Calculated properties

Task: estimate the DFT-LDA result for Bi2MgSrRb2 (space group P-4m2) (remark: without LO-TO splitting).
Answer: top zone-centre optical mode 188 cm^-1

Q: What does HISS give for ordered Ga0.8Al0.2Sb (space group I-4) (remark: without LO-TO splitting)?
A: The top zone-centre optical mode is 319 cm^-1.